DFT results

r2SCAN gives VCr(310) (#221) an E_vac − E_F of 3.7 eV.